Calculated properties

HSE06 on r²SCAN geometries run on amorphous In-Zn oxide (In:Zn = 1:2), H atom (neighbours Zn at 1.66 Å (which has 3 O), Zn at 1.72 Å (5 O); nearest O at 2.39 and 2.65 Å) at interstitial H (charge -1; as H on metal; nearest metals Zn at 1.7 Å, Zn at 1.7 Å, Zn at 2.6 Å, Zn at 2.7 Å and Zn at 2.9 Å) (remark: such values missed their lab check, which had only other elements; a learned potential made the glass; usually not the lowest form at this charge; includes a lasting rearrangement of the glass) finished: nuclear quadrupole coupling constant C_Q of ²H = -0.041 MHz, asymmetry parameter η of the electric field gradient tensor = 0.84
LAK on r²SCAN geometries run on amorphous indium-zinc oxide (1:5 In:Zn), H atom (neighbours Zn at 1.74 Å (which has 3 O), In at 2.27 Å (5 O); nearest O at 2.75 and 2.96 Å) at an O vacancy holding one H (charge -1; as H on metal; the missing O was bonded to 1 In and 3 Zn; nearest metals Zn at 1.9 Å, Zn at 2.0 Å, Zn at 2.1 Å, In at 2.6 Å and Zn at 3.1 Å) (remark: such values missed their lab check, which had only other elements; a learned potential made the glass; metals trap two of the electrons, and in HSE06 such forms are almost never as stable as charge +1) finished: nuclear quadrupole coupling constant C_Q of ²H = 0.035 MHz, asymmetry parameter η of the electric field gradient tensor = 0.23
HSE06 on r²SCAN geometries run on amorphous In-Ga-Zn oxide (In:Ga:Zn = 5:1:3), H atom (of a hydroxyl; nearest O at 0.985 and 2.30 Å; its O has In at 2.19 Å (which has 6 O), In at 2.32 Å (5 O), In at 2.41 Å (6 O); H at 1.59 Å) at two interstitial H from a split H2 (charge 0; as one H on metal and a hydroxyl; the metals nearest to either H are Zn at 1.7 Å, Zn at 2.0 Å, In at 2.5 Å, In at 2.6 Å and In at 2.6 Å) (remark: such values missed their lab check, which had only other elements; a learned potential made the glass) finished: nuclear quadrupole coupling constant C_Q of ²H = 0.241 MHz, asymmetry parameter η of the electric field gradient tensor = 0.04
HSE06 on r²SCAN geometries run on amorphous indium-gallium oxide (1:1 In:Ga), H atom (neighbours Ga at 1.67 Å (which has 4 O), In at 2.22 Å (4 O); nearest O at 2.52 and 2.56 Å) at an O vacancy holding two H (charge +2; as one H on metal and a hydroxyl; the missing O was bonded to 2 In and 2 Ga; nearest metals Ga at 2.0 Å, In at 2.3 Å, Ga at 2.3 Å, In at 3.0 Å and In at 3.3 Å) (remark: such values missed their lab check, which had only other elements; a learned potential made the glass) finished: nuclear quadrupole coupling constant C_Q of ²H = 0.063 MHz, asymmetry parameter η of the electric field gradient tensor = 0.08
DFT (r2SCAN) run on amorphous In-Ga-Zn oxide (In:Ga:Zn = 2:1:2), H atom (neighbours In at 1.87 Å (which has 5 O), Zn at 1.93 Å (4 O); nearest O at 2.58 and 2.66 Å) at an O vacancy holding one H (charge -1; as H on metal; the missing O was bonded to 1 In, 1 Ga and 1 Zn; nearest metals Ga at 1.8 Å, Zn at 1.9 Å, Zn at 2.5 Å, In at 2.7 Å and Ga at 3.6 Å) (remark: such values missed their lab check, which had only other elements; a learned potential made the glass; it may ionize in a larger cell; metals trap two of the electrons, and in HSE06 such forms are almost never as stable as charge +1) finished: nuclear quadrupole coupling constant C_Q of ²H = 0.034 MHz, asymmetry parameter η of the electric field gradient tensor = 0.74
LAK on r²SCAN geometries run on amorphous In-Ga-Zn-O (In:Ga:Zn = 1:2:1), H atom (of a hydroxyl; nearest O at 0.971 and 2.40 Å; its O has In at 2.17 Å (which has 5 O), In at 2.26 Å (6 O), Zn at 2.26 Å (5 O)) at interstitial H (charge +1; as a hydroxyl; nearest metals In at 2.6 Å, Zn at 2.7 Å, In at 2.8 Å, Zn at 2.9 Å and In at 3.0 Å) (remark: such values missed their lab check, which had only other elements; a learned potential made the glass) finished: nuclear quadrupole coupling constant C_Q of ²H = 0.285 MHz, asymmetry parameter η of the electric field gradient tensor = 0.04
HSE06 on r²SCAN geometries run on amorphous gallium-zinc oxide (5:1 Ga:Zn), H atom (neighbours Ga at 1.55 Å (which has 3 O), Zn at 2.23 Å (4 O); nearest O at 2.51 and 2.66 Å) at interstitial H (charge -1; as H on metal; nearest metals Ga at 1.6 Å, Zn at 2.2 Å, Zn at 2.8 Å, Ga at 2.9 Å and Ga at 3.0 Å) (remark: such values missed their lab check, which had only other elements; a learned potential made the glass; usually not the lowest form at this charge) finished: nuclear quadrupole coupling constant C_Q of ²H = 0.082 MHz, asymmetry parameter η of the electric field gradient tensor = 0.03
DFT (r2SCAN) run on amorphous In-Ga-Zn-O (In:Ga:Zn = 3:1:1), H atom (of a hydroxyl; nearest O at 1.003 and 1.63 Å; its O has In at 2.20 Å (which has 5 O), In at 2.22 Å (5 O), In at 2.40 Å (6 O)) at interstitial H (charge +1; as a hydroxyl; nearest metals In at 2.6 Å, Ga at 2.7 Å, In at 2.7 Å, In at 2.8 Å and In at 2.8 Å) (remark: such values missed their lab check, which had only other elements; a learned potential made the glass) finished: nuclear quadrupole coupling constant C_Q of ²H = 0.184 MHz, asymmetry parameter η of the electric field gradient tensor = 0.09
DFT (r2SCAN) run on amorphous gallium-zinc oxide (2:1 Ga:Zn), H atom (of a hydroxyl; nearest O at 0.996 and 1.71 Å; its O has Ga at 1.85 Å (which has 4 O), Ga at 1.90 Å (4 O)) at interstitial H (charge -1; as a hydroxyl; nearest metals Ga at 2.4 Å, Ga at 2.4 Å, Ga at 2.6 Å, Ga at 2.9 Å and Ga at 3.0 Å) (remark: such values missed their lab check, which had only other elements; a learned potential made the glass; metals trap two of the electrons; includes a lasting rearrangement of the glass) finished: nuclear quadrupole coupling constant C_Q of ²H = 0.200 MHz, asymmetry parameter η of the electric field gradient tensor = 0.11
LAK on r²SCAN geometries run on amorphous In-Zn oxide (In:Zn = 2:1), H atom (of a hydroxyl; nearest O at 0.986 and 1.75 Å; its O has In at 2.19 Å (which has 6 O), In at 2.23 Å (5 O), In at 2.23 Å (5 O)) at interstitial H (charge +1; as a hydroxyl; nearest metals Zn at 2.3 Å, In at 2.6 Å, In at 2.7 Å, In at 2.7 Å and In at 2.8 Å) (remark: such values missed their lab check, which had only other elements; a learned potential made the glass; the structure isn't a minimum in HSE06) finished: nuclear quadrupole coupling constant C_Q of ²H = 0.223 MHz, asymmetry parameter η of the electric field gradient tensor = 0.06
DFT (r2SCAN) run on amorphous In-Ga-Zn-O (In:Ga:Zn = 1:1:4), H atom (of a hydroxyl; nearest O at 0.990 and 1.75 Å; its O has Ga at 1.87 Å (which has 4 O), Ga at 1.94 Å (5 O)) at interstitial H (charge +1; as a hydroxyl; nearest metals Zn at 2.3 Å, Ga at 2.4 Å, Zn at 2.5 Å, Ga at 2.6 Å and Zn at 3.1 Å) (remark: such values missed their lab check, which had only other elements; a learned potential made the glass; includes a lasting rearrangement of the glass) finished: nuclear quadrupole coupling constant C_Q of ²H = 0.214 MHz, asymmetry parameter η of the electric field gradient tensor = 0.08
LAK on r²SCAN geometries run on amorphous In-Ga oxide (In:Ga = 2:1), H atom (neighbours Ga at 1.56 Å (which has 4 O), In at 2.09 Å (5 O); nearest O at 2.45 and 2.45 Å) at interstitial H (charge -1; as H on metal; nearest metals Ga at 1.6 Å, In at 2.1 Å, Ga at 3.0 Å, Ga at 3.1 Å and Ga at 3.4 Å) (remark: such values missed their lab check, which had only other elements; a learned potential made the glass; usually not the lowest form at this charge) finished: nuclear quadrupole coupling constant C_Q of ²H = 0.099 MHz, asymmetry parameter η of the electric field gradient tensor = 0.08
HSE06 on r²SCAN geometries run on amorphous In-Ga-Zn oxide (In:Ga:Zn = 2:1:3), H atom (neighbours In at 1.86 Å (which has 5 O); nearest O at 2.40 and 2.54 Å) at interstitial H (charge -1; as H on metal; nearest metals In at 1.9 Å, In at 2.5 Å, In at 2.5 Å, Zn at 2.5 Å and Ga at 2.7 Å) (remark: such values missed their lab check, which had only other elements; a learned potential made the glass; usually not the lowest form at this charge) finished: nuclear quadrupole coupling constant C_Q of ²H = 0.035 MHz, asymmetry parameter η of the electric field gradient tensor = 0.30
HSE06 on r²SCAN geometries run on amorphous gallium-zinc oxide (1:2 Ga:Zn), H atom (neighbours Ga at 1.58 Å (which has 3 O); nearest O at 2.63 and 2.64 Å; H at 1.88 Å) at an O vacancy holding two H (charge +2; as one H on metal and a hydroxyl; the missing O was bonded to 1 Ga and 3 Zn; nearest metals Ga at 1.7 Å, Zn at 2.3 Å, Zn at 2.8 Å, Zn at 3.0 Å and Zn at 3.4 Å) (remark: such values missed their lab check, which had only other elements; a learned potential made the glass) finished: nuclear quadrupole coupling constant C_Q of ²H = 0.074 MHz, asymmetry parameter η of the electric field gradient tensor = 0.12
DFT (r2SCAN) run on amorphous indium-gallium oxide (1:2 In:Ga), H atom (of a hydroxyl; nearest O at 0.971 and 2.54 Å; its O has Ga at 1.93 Å (which has 5 O), In at 2.41 Å (7 O)) at interstitial H (charge +1; as a hydroxyl; nearest metals Ga at 2.3 Å, In at 2.7 Å, Ga at 3.1 Å, In at 3.3 Å and Ga at 3.3 Å) (remark: such values missed their lab check, which had only other elements; a learned potential made the glass) finished: nuclear quadrupole coupling constant C_Q of ²H = 0.288 MHz, asymmetry parameter η of the electric field gradient tensor = 0.07
DFT (r2SCAN) run on amorphous In-Ga oxide (In:Ga = 3:1), H atom (neighbours In at 1.87 Å (which has 4 O), In at 2.03 Å (5 O); nearest O at 2.46 and 2.52 Å) at interstitial H (charge -1; as H on metal; nearest metals In at 1.9 Å, In at 2.0 Å, Ga at 2.7 Å, In at 3.2 Å and In at 3.2 Å) (remark: such values missed their lab check, which had only other elements; a learned potential made the glass; usually not the lowest form at this charge; includes a lasting rearrangement of the glass) finished: nuclear quadrupole coupling constant C_Q of ²H = 0.039 MHz, asymmetry parameter η of the electric field gradient tensor = 0.52